Calculated properties

| crystal | symmetry | system | theory | He-induced change in net cell magnetic moment (one atom added) [μB] |
|---|---|---|---|---|
| Hf2TiC3 | P-3m1 | interstitial He | r²SCAN | 0.00 |
| ScPd2Ga | Fm-3m | interstitial He | r²SCAN | 0.00 |
| Sc4ZnGa3 | R-3m | interstitial He | r²SCAN | 0.00 |
| β-PtO2 | Pnnm | helium in an interstitial position | r²SCAN | 0.00 |
| NaCl-type ScC | - | helium in an interstitial position | r²SCAN | 0.00 |
| triclinic Zr7O8N4 | P1 | helium in an interstitial position | r²SCAN | 0.00 |
| rhombohedral AgTaO3 | R-3c | helium in an interstitial position | r²SCAN | 0.00 |
| orthorhombic HfTi2AlN | Cmcm | helium in an interstitial position | r²SCAN | 0.00 |
| monoclinic Y2Ru2Si2C | C2/m | helium in an interstitial position | r²SCAN | 0.00 |
| NaGdPd6O8 | Pm-3 | interstitial He | r²SCAN | 0.01 |
| rocksalt YBi | Fm-3m | helium in an interstitial position | r²SCAN | 0.00 |
| orthorhombic Y3TaN4 | Cmmm | helium in an interstitial position | r²SCAN | 0.00 |